Calculated properties

compound & symmetry & method & volume per atom [Å³ per atom] \\
\hline
Na2HgSnSe4 & I-4 & r2SCAN meta-GGA & 30.9 \\
Ba1 Cu1 Ga1 & P-6m2 & rSCAN & 27.0 \\